{"formula": "bare (110)-oriented tungsten surface", "case": "ordered monolayer of the amine C8H19N (R-NH2 → RNH2*, R = octyl), 3.54 molecules per nm², 1 per cell", "xc": "rev-vdW-DF2", "remark": "this kind of calculation missed its lab check", "monolayer thickness (top atom of the uncoated surface to top atom of the molecules, excluding H) [Å]": 8.4}